According to DFT (r2SCAN), La2Pd2Au [P4/mbm] has an optical absorption per unit volume of a small spherical particle in water between 400 and 700 nm of 22 μm²/μm³ and an optical absorption per unit volume of a small spherical particle in water between 700 and 1350 nm of 6.6 μm²/μm³.

At the DFT (r2SCAN) level, SrMgPt2Si2 [P-3m1] shows a volume of 19.2 Å³ per atom.